Relaxed structures from a DFT study of interstitial Be at the Sb core of the 90° Shockley partial in GaSb (F-43m)

They can include metastable forms and reference structures, such as a clean host or a free molecule. Learned potentials proposed many of the starting structures, and made any amorphous part.

The defect in the dipole's cell (BeGa288Sb288), relaxed in r2SCAN:
577
Lattice="21.2393 -21.3152 0.0118 23.7565 21.3152 -0.032 0 0 17.3492" pbc="T T T"
Sb 22.12 -18.21 0.029
Ga 24.595 -17.311 0.025
Sb 24.478 -14.656 0.015
Sb 16.972 -14.642 0.012
Ga 19.479 -13.754 0.018
Ga 26.944 -13.728 0.008
Sb 11.879 -11.13 0.012
Sb 19.441 -11.093 0.012
Sb 26.901 -11.092 0.004
Ga 21.95 -10.211 0.009
Sb 21.981 -7.552 0.012
Sb 29.389 -7.607 -0.004
Ga 31.889 -6.823 0.013
Ga 16.981 -6.659 0.004
Ga 24.487 -6.66 0.008
Ga 9.315 -6.629 0.014
Sb 31.895 -4.21 0.032
Sb 39.238 -4.077 -0.011
Sb 9.227 -3.96 0.023
Sb 17.105 -3.995 0.001
Sb 24.6 -4.003 0.016
Ga 4.18 -3.104 0.024
Ga 19.655 -3.118 0.008
Ga 27.106 -3.106 0.011
Sb 20.007 -0.469 0.008
Sb 27.355 -0.452 0.018
Sb 41.419 -0.474 0.015
Ga 22.525 0.447 0
Ga 29.856 0.425 0.044
Sb 22.843 3.096 0
Sb 38.348 3.09 -0.005
Sb 15.514 3.23 0.002
Ga 25.365 4.001 -0.004
Ga 40.852 4.015 -0.004
Ga 17.991 4.054 0
Sb 18.066 6.686 -0.01
Sb 25.497 6.662 -0.007
Ga 35.62 7.479 -0.019
Ga 20.553 7.554 -0.007
Ga 28.016 7.552 -0.011
Sb 20.588 10.198 -0.012
Sb 28.064 10.216 -0.012
Ga 23.073 11.098 -0.013
Ga 30.582 11.101 -0.02
Sb 23.048 13.752 -0.016
Sb 30.564 13.771 -0.017
Ga 18.069 14.592 -0.022
Ga 25.538 14.651 -0.012
Sb 25.442 17.309 -0.011
Ga 20.441 18.175 -0.015
Sb 3.834 -0.444 0.116
Ga 8.605 0.436 0.089
Ga 1.313 0.459 0.064
Ga 38.942 0.49 0.093
Ga 14.94 0.671 0.345
Ga 12.656 0.664 1.353
Ga 33.519 0.373 1.946
Sb 13.234 -3.872 2.01
Sb 11.872 3.156 2.032
Sb 30.635 -11.082 2.146
Ga 35.6 -6.731 2.116
Ga 13.177 -6.566 2.097
Sb 35.595 -4.093 2.08
Ga 15.859 -3.057 2.15
Sb 37.61 -0.554 2.123
Sb 34.249 2.964 2.115
Ga 29.162 3.983 2.145
Ga 7.036 4.063 2.132
Ga 14.286 4.147 2.134
Sb 29.274 6.653 2.149
Ga 31.822 7.505 2.122
Ga 9.422 7.604 2.105
Sb 16.86 10.191 2.146
Sb 31.863 10.199 2.136
Sb 19.317 13.713 2.142
Sb 21.697 17.271 2.143
Sb 18.378 -18.207 2.198
Ga 20.869 -17.301 2.199
Sb 20.741 -14.648 2.186
Sb 28.191 -14.612 2.159
Ga 15.635 -13.827 2.179
Ga 23.235 -13.759 2.182
Sb 15.642 -11.133 2.172
Sb 23.194 -11.103 2.178
Ga 33.138 -10.26 2.165
Ga 10.623 -10.185 2.18
Ga 18.164 -10.226 2.183
Ga 25.684 -10.202 2.178
Sb 18.207 -7.55 2.191
Sb 25.71 -7.551 2.177
Sb 33.131 -7.633 2.178
Sb 10.641 -7.483 2.176
Ga 20.733 -6.67 2.184
Ga 28.205 -6.667 2.165
Sb 5.475 -3.969 2.202
Sb 20.858 -4.005 2.196
Sb 28.298 -4.014 2.177
Ga 38.059 -3.155 2.16
Ga 23.384 -3.104 2.187
Ga 30.791 -3.135 2.173
Ga 7.982 -3.026 2.236
Sb 31.001 -0.474 2.211
Sb 16.404 -0.437 2.247
Sb 23.663 -0.448 2.208
Ga 18.896 0.437 2.206
Ga 26.187 0.466 2.2
Ga 42.606 0.473 2.154
Sb 4.599 3.104 2.184
Sb 19.145 3.093 2.169
Sb 26.597 3.107 2.163
Ga 36.908 3.789 2.155
Ga 21.64 3.992 2.174
Sb 36.871 6.517 2.155
Sb 21.765 6.649 2.165
Sb 14.35 6.76 2.161
Ga 16.849 7.558 2.158
Ga 24.263 7.553 2.163
Sb 24.312 10.214 2.16
Ga 19.344 11.071 2.151
Ga 26.816 11.112 2.159
Sb 26.801 13.777 2.162
Ga 21.791 14.619 2.15
Ga 29.309 14.679 2.16
Ga 24.162 18.187 2.155
Sb 23.854 20.85 2.174
Ga 5.109 0.463 2.277
Sb 7.694 -0.36 2.428
Sb 12.674 -0.383 3.881
Ga 12.084 -2.983 4.231
Sb 34.457 -0.658 4.199
Ga 10.674 4.11 4.232
Sb 16.944 -14.688 4.348
Ga 26.961 -13.752 4.342
Sb 11.875 -11.138 4.344
Sb 19.432 -11.12 4.347
Sb 26.917 -11.102 4.339
Ga 14.383 -10.188 4.33
Ga 21.941 -10.226 4.346
Ga 29.402 -10.215 4.32
Sb 21.983 -7.565 4.346
Sb 29.407 -7.576 4.331
Sb 14.409 -7.489 4.306
Ga 24.485 -6.659 4.344
Ga 31.897 -6.731 4.332
Sb 31.935 -4.098 4.336
Sb 39.255 -4.113 4.31
Sb 24.608 -4.003 4.349
Ga 34.417 -3.286 4.289
Ga 27.113 -3.099 4.347
Sb 41.518 -0.514 4.341
Ga 39.053 0.348 4.307
Sb 38.303 2.962 4.326
Sb 15.436 3.102 4.28
Sb 22.852 3.097 4.344
Sb 30.373 3.091 4.335
Sb 8.206 3.227 4.332
Ga 32.976 3.907 4.297
Ga 17.925 3.974 4.331
Ga 25.375 4.008 4.336
Ga 40.806 3.964 4.33
Sb 18.042 6.628 4.322
Sb 33.058 6.596 4.301
Sb 10.656 6.74 4.257
Sb 25.509 6.671 4.33
Ga 20.53 7.527 4.332
Ga 35.603 7.47 4.316
Ga 13.134 7.598 4.333
Ga 28.032 7.564 4.321
Sb 13.128 10.22 4.33
Sb 20.568 10.181 4.324
Sb 28.09 10.236 4.321
Ga 15.62 11.066 4.303
Ga 23.057 11.083 4.329
Ga 30.614 11.139 4.306
Sb 15.596 13.699 4.276
Sb 23.028 13.741 4.328
Sb 30.63 13.828 4.316
Ga 18.078 14.569 4.311
Ga 25.517 14.636 4.329
Sb 25.409 17.295 4.332
Ga 20.461 18.134 4.319
Sb 22.125 -18.206 4.369
Ga 24.603 -17.302 4.363
Sb 24.481 -14.65 4.35
Ga 19.457 -13.785 4.353
Ga 16.952 -6.627 4.358
Ga 9.399 -6.515 4.354
Sb 17.043 -3.951 4.371
Sb 9.426 -3.8 4.363
Ga 4.138 -3.117 4.359
Ga 19.613 -3.1 4.362
Sb 3.773 -0.457 4.374
Sb 19.95 -0.448 4.444
Sb 27.391 -0.447 4.36
Be 36.728 -0.237 4.387
Ga 15.158 0.427 4.4
Ga 22.482 0.449 4.402
Ga 1.259 0.457 4.378
Ga 29.9 0.463 4.406
Ga 8.804 0.663 4.693
Ga 11.083 0.652 5.703
Sb 11.826 3.144 6.379
Ga 9.428 7.587 6.442
Sb 18.352 -18.227 6.537
Ga 20.849 -17.317 6.535
Sb 20.732 -14.659 6.525
Sb 28.187 -14.605 6.525
Ga 15.623 -13.837 6.51
Ga 23.229 -13.766 6.52
Sb 15.638 -11.142 6.493
Sb 23.192 -11.106 6.515
Sb 30.634 -11.09 6.482
Ga 10.623 -10.191 6.511
Ga 18.161 -10.24 6.512
Ga 25.684 -10.201 6.504
Ga 33.122 -10.232 6.5
Sb 18.215 -7.567 6.508
Sb 33.121 -7.605 6.496
Sb 10.64 -7.49 6.519
Sb 25.715 -7.547 6.511
Ga 35.616 -6.788 6.47
Ga 20.739 -6.678 6.513
Ga 28.21 -6.656 6.502
Ga 13.172 -6.57 6.493
Sb 35.613 -4.172 6.461
Sb 5.447 -4.004 6.514
Sb 20.872 -4.016 6.515
Sb 28.311 -4.004 6.511
Sb 13.222 -3.874 6.484
Ga 38.066 -3.248 6.485
Ga 7.944 -3.054 6.511
Ga 23.399 -3.111 6.521
Ga 30.808 -3.123 6.511
Sb 37.752 -0.634 6.53
Sb 23.725 -0.46 6.538
Ga 33.589 0.312 6.494
Ga 26.229 0.47 6.537
Sb 34.204 2.955 6.465
Sb 4.597 3.118 6.521
Sb 19.12 3.085 6.511
Sb 26.595 3.115 6.511
Ga 36.852 3.767 6.474
Ga 14.309 4.009 6.467
Ga 21.631 3.979 6.51
Ga 29.142 4.006 6.508
Ga 7.045 4.074 6.527
Sb 36.862 6.502 6.478
Sb 21.759 6.642 6.503
Sb 14.332 6.659 6.483
Sb 29.267 6.67 6.498
Ga 16.822 7.526 6.48
Ga 24.263 7.539 6.502
Ga 31.806 7.54 6.468
Sb 16.849 10.168 6.467
Sb 24.308 10.2 6.497
Sb 31.855 10.221 6.479
Ga 19.334 11.061 6.493
Ga 26.814 11.091 6.494
Sb 19.306 13.706 6.492
Sb 26.79 13.755 6.493
Ga 21.78 14.623 6.499
Ga 29.295 14.649 6.482
Sb 21.687 17.278 6.509
Ga 24.155 18.196 6.507
Sb 23.85 20.862 6.543
Ga 15.812 -3.018 6.563
Sb 31.056 -0.473 6.568
Sb 7.356 -0.435 6.619
Ga 18.666 0.443 6.61
Ga 42.547 0.444 6.575
Ga 4.88 0.457 6.571
Sb 16.066 -0.355 6.751
Sb 11.076 -0.415 8.211
Sb 34.979 -0.6 8.519
Sb 14.445 -7.536 8.639
Ga 34.458 -3.172 8.612
Ga 11.728 -3.012 8.556
Ga 32.982 3.958 8.624
Ga 10.689 4.093 8.563
Sb 33.054 6.632 8.641
Sb 10.645 6.722 8.61
Ga 35.609 7.471 8.648
Ga 13.129 7.572 8.644
Sb 13.12 10.203 8.646
Ga 15.624 11.017 8.64
Sb 15.606 13.641 8.62
Sb 22.125 -18.212 8.703
Ga 24.598 -17.306 8.698
Sb 16.94 -14.677 8.683
Sb 24.485 -14.649 8.688
Ga 19.453 -13.774 8.689
Ga 26.951 -13.712 8.68
Sb 11.878 -11.136 8.68
Sb 19.431 -11.108 8.686
Sb 26.918 -11.07 8.675
Ga 14.395 -10.22 8.663
Ga 21.942 -10.217 8.683
Ga 29.409 -10.197 8.65
Sb 21.982 -7.555 8.687
Sb 29.431 -7.555 8.662
Ga 16.98 -6.661 8.678
Ga 24.491 -6.657 8.683
Ga 31.924 -6.701 8.665
Ga 9.315 -6.63 8.686
Sb 31.992 -4.064 8.66
Sb 39.236 -4.114 8.684
Sb 9.228 -3.961 8.696
Sb 17.107 -3.995 8.678
Sb 24.614 -3.998 8.694
Ga 4.173 -3.108 8.7
Ga 19.657 -3.117 8.69
Ga 27.125 -3.095 8.684
Sb 20.02 -0.468 8.698
Sb 41.291 -0.495 8.716
Sb 27.401 -0.441 8.718
Ga 22.546 0.446 8.709
Ga 29.908 0.469 8.736
Sb 38.265 3.036 8.659
Sb 8.269 3.113 8.665
Sb 22.851 3.097 8.686
Sb 30.388 3.1 8.677
Sb 15.517 3.229 8.677
Ga 25.377 3.995 8.691
Ga 40.791 3.973 8.663
Ga 17.993 4.058 8.672
Sb 18.066 6.693 8.66
Sb 25.502 6.657 8.678
Ga 28.024 7.542 8.679
Ga 20.553 7.561 8.668
Sb 20.582 10.207 8.666
Sb 28.067 10.208 8.67
Ga 23.071 11.099 8.665
Ga 30.584 11.094 8.658
Sb 23.041 13.753 8.666
Sb 30.565 13.766 8.658
Ga 18.066 14.564 8.665
Ga 25.533 14.648 8.665
Sb 25.434 17.306 8.67
Ga 20.424 18.167 8.673
Sb 3.821 -0.448 8.795
Ga 8.609 0.435 8.761
Ga 38.736 0.414 8.774
Ga 1.294 0.452 8.753
Ga 14.941 0.67 9.017
Ga 12.656 0.664 10.024
Ga 33.655 0.391 10.552
Sb 35.593 -4.248 10.75
Sb 13.234 -3.87 10.683
Sb 11.872 3.155 10.705
Sb 28.188 -14.612 10.831
Sb 15.646 -11.125 10.843
Sb 23.2 -11.1 10.848
Sb 30.627 -11.084 10.816
Ga 33.123 -10.257 10.829
Ga 25.691 -10.195 10.849
Sb 33.114 -7.629 10.83
Sb 10.643 -7.48 10.847
Sb 25.728 -7.542 10.848
Ga 35.614 -6.853 10.802
Ga 28.226 -6.653 10.835
Ga 13.178 -6.563 10.768
Sb 28.337 -3.999 10.843
Ga 15.857 -3.055 10.823
Ga 30.841 -3.127 10.829
Ga 42.528 0.448 10.843
Sb 34.248 3.007 10.771
Sb 19.143 3.1 10.844
Ga 36.892 3.819 10.833
Ga 7.036 4.063 10.803
Ga 14.285 4.145 10.806
Sb 36.875 6.537 10.825
Sb 21.763 6.653 10.84
Sb 14.35 6.758 10.835
Ga 31.824 7.526 10.835
Ga 9.418 7.602 10.776
Ga 16.849 7.555 10.832
Ga 24.263 7.555 10.841
Sb 16.86 10.187 10.823
Sb 24.312 10.215 10.836
Sb 31.863 10.213 10.829
Ga 19.341 11.074 10.836
Ga 26.817 11.112 10.836
Sb 19.307 13.718 10.841
Sb 26.802 13.775 10.836
Ga 21.78 14.628 10.831
Ga 29.31 14.677 10.834
Sb 21.676 17.281 10.837
Ga 24.144 18.19 10.832
Sb 23.801 20.849 10.846
Sb 18.367 -18.216 10.855
Ga 20.858 -17.305 10.86
Sb 20.739 -14.65 10.853
Ga 15.639 -13.817 10.854
Ga 23.233 -13.758 10.851
Ga 10.627 -10.182 10.85
Ga 18.167 -10.221 10.856
Sb 18.213 -7.545 10.864
Ga 20.74 -6.665 10.858
Sb 5.476 -3.971 10.874
Sb 20.871 -3.999 10.873
Ga 38.011 -3.276 10.868
Ga 23.401 -3.098 10.866
Ga 7.984 -3.027 10.908
Sb 31.165 -0.481 10.855
Sb 16.4 -0.435 10.922
Sb 23.723 -0.446 10.91
Ga 18.889 0.443 10.882
Ga 5.113 0.462 10.944
Ga 26.279 0.457 10.928
Sb 4.601 3.103 10.855
Sb 26.618 3.107 10.868
Ga 21.639 3.997 10.852
Ga 29.181 3.979 10.872
Sb 29.283 6.652 10.854
Sb 37.586 -0.665 11.015
Sb 7.697 -0.361 11.101
Sb 34.98 -0.676 12.547
Sb 12.668 -0.382 12.553
Ga 34.484 -3.263 12.909
Ga 12.082 -2.983 12.904
Ga 10.674 4.11 12.905
Sb 10.655 6.74 12.928
Sb 22.123 -18.204 13.031
Ga 24.601 -17.299 13.03
Sb 16.967 -14.665 13.016
Sb 24.482 -14.646 13.02
Ga 19.473 -13.768 13.022
Ga 26.963 -13.746 13.014
Sb 11.885 -11.113 13.018
Sb 19.445 -11.104 13.018
Sb 26.925 -11.094 13.012
Ga 14.394 -10.17 13
Ga 21.953 -10.216 13.016
Ga 29.411 -10.202 12.992
Sb 21.998 -7.554 13.017
Sb 29.432 -7.558 13.003
Sb 14.414 -7.475 12.978
Ga 24.503 -6.65 13.015
Ga 31.927 -6.698 12.998
Ga 16.957 -6.618 13.029
Ga 9.401 -6.515 13.028
Sb 31.977 -4.053 13.013
Sb 24.637 -3.991 13.021
Sb 17.045 -3.944 13.044
Sb 9.426 -3.801 13.036
Ga 4.139 -3.115 13.029
Ga 19.615 -3.094 13.032
Ga 27.151 -3.092 13.017
Sb 3.773 -0.456 13.037
Sb 41.403 -0.47 13.036
Ga 1.258 0.458 13.026
Sb 38.333 3.026 12.984
Sb 15.432 3.102 12.955
Sb 22.85 3.099 13.02
Sb 8.205 3.227 13.006
Ga 33.079 3.909 12.986
Ga 17.92 3.977 13.006
Ga 25.373 4.013 13.02
Ga 40.826 3.987 12.985
Sb 18.037 6.632 13.001
Sb 33.094 6.602 13.003
Sb 25.508 6.674 13.009
Ga 20.526 7.526 13.007
Ga 35.629 7.504 12.99
Ga 13.131 7.602 13.003
Ga 28.03 7.57 13.008
Sb 13.124 10.224 12.995
Sb 20.568 10.179 13.003
Sb 28.091 10.241 13.002
Ga 15.627 11.041 12.993
Ga 23.055 11.086 13.003
Ga 30.614 11.148 12.993
Sb 15.609 13.666 12.978
Sb 23.027 13.744 13
Sb 30.63 13.834 12.995
Ga 18.073 14.587 13.017
Ga 25.517 14.641 13
Sb 25.41 17.299 13
Ga 20.434 18.182 13.006
Sb 39.234 -4.086 13.051
Sb 27.569 -0.452 13.086
Sb 19.948 -0.443 13.114
Ga 15.15 0.428 13.074
Ga 30.173 0.442 13.111
Ga 38.883 0.382 13.076
Ga 22.482 0.45 13.067
Sb 30.472 3.093 13.053
Ga 8.806 0.664 13.365
Ga 11.083 0.653 14.383
Ga 35.298 0.466 14.931
Sb 35.587 -4.165 15.121
Sb 34.518 3.041 15.105
Sb 11.824 3.146 15.054
Ga 14.307 4.013 15.142
Ga 37.042 3.966 15.146
Ga 9.428 7.586 15.115
Sb 18.368 -18.209 15.199
Ga 20.86 -17.308 15.202
Sb 20.739 -14.651 15.196
Sb 28.185 -14.606 15.198
Ga 15.697 -13.758 15.181
Ga 23.234 -13.765 15.193
Sb 15.672 -11.084 15.167
Sb 23.191 -11.107 15.189
Sb 30.635 -11.092 15.155
Ga 10.626 -10.186 15.189
Ga 18.191 -10.206 15.184
Ga 25.682 -10.212 15.177
Ga 33.124 -10.234 15.168
Sb 25.707 -7.561 15.185
Sb 33.12 -7.609 15.169
Sb 10.641 -7.486 15.196
Sb 18.23 -7.542 15.18
Ga 35.616 -6.79 15.152
Ga 20.754 -6.664 15.183
Ga 28.203 -6.692 15.176
Ga 13.173 -6.567 15.168
Sb 5.449 -3.998 15.186
Sb 20.88 -4.005 15.182
Sb 28.28 -4.047 15.191
Sb 13.221 -3.872 15.159
Ga 30.776 -3.242 15.223
Ga 37.988 -3.153 15.201
Ga 7.947 -3.053 15.185
Ga 23.408 -3.105 15.184
Ga 15.81 -3.017 15.236
Sb 23.737 -0.455 15.191
Ga 4.881 0.46 15.234
Ga 26.248 0.468 15.173
Ga 42.592 0.463 15.196
Sb 4.592 3.12 15.192
Sb 19.113 3.084 15.184
Sb 26.61 3.115 15.181
Ga 21.621 3.98 15.179
Ga 29.165 3.999 15.186
Ga 7.042 4.074 15.2
Sb 21.755 6.64 15.175
Sb 36.947 6.638 15.159
Sb 14.33 6.664 15.157
Sb 29.276 6.666 15.173
Ga 16.821 7.524 15.165
Ga 24.255 7.545 15.173
Ga 31.817 7.535 15.151
Sb 16.85 10.165 15.161
Sb 24.308 10.205 15.168
Sb 31.861 10.218 15.16
Ga 19.335 11.057 15.171
Ga 26.81 11.101 15.166
Sb 19.315 13.704 15.173
Sb 26.79 13.762 15.164
Ga 21.785 14.631 15.17
Ga 29.295 14.657 15.157
Sb 21.693 17.288 15.169
Ga 24.162 18.2 15.175
Sb 23.877 20.867 15.199
Sb 37.766 -0.483 15.301
Sb 7.358 -0.435 15.291
Ga 18.652 0.444 15.275
Sb 31.233 -0.647 15.415
Sb 16.055 -0.354 15.423
Sb 33.852 -0.691 16.807
Sb 11.073 -0.414 16.89
Ga 34.323 -3.285 17.243
Ga 11.727 -3.012 17.233
Ga 10.688 4.096 17.239
Ga 14.399 -10.216 17.341
Ga 29.392 -10.238 17.328
Sb 14.445 -7.532 17.315
Sb 8.267 3.115 17.34
Sb 30.416 3.051 17.327
Ga 33.054 3.862 17.268
Sb 33.082 6.57 17.29
Sb 10.646 6.726 17.285
Ga 13.13 7.578 17.319
Sb 13.123 10.21 17.32
Ga 15.621 11.044 17.324
Sb 15.603 13.678 17.313
